DFT results

Crystal & Space group & Case & Theory & Conduction-band effective mass [m0] \\
\hline
CS$_{14}$ & R-3m & - & DFT (LDA) & 0.44 \\
BaAs3 & P21/c & on the lattice of BaP3 & DFT (PBEsol) & 0.62 \\